Calculated properties

Formula  System  Functional  Remark  Calculated mean energy of the second-lowest majority-spin W d level in the gap (above the valence band edge) [eV]  Calculated bottom of the second-lowest majority-spin W d level in the gap (above the valence band edge) [eV]  Calculated top of the second-lowest majority-spin W d level in the gap (above the valence band edge) [eV]  Filling of the second-lowest majority-spin W d level in the gap [%]  Share on W of the second-lowest majority-spin W d level in the gap [%]
rutile GeO2 (P42/mnm) with W/(W+Ge) = 6.25% (2.2×10²¹ cm⁻³)  neutral dopant superlattice, lattice fixed at the undoped r2SCAN value, D2h site, without SOC  LAK on r2SCAN geometries  not checked against measurements; another form is close in energy, and other methods may prefer it  2.87  2.77  2.93  100  70